First-principles data

Cs4AuBr3 in Cmmm, No. 65
functional: r2SCAN+rVV10
ΔHf: -1.56 eV/atom

AcHIBr in R3m, No. 160
functional: r2SCAN+rVV10
ΔHf: -1.69 eV/atom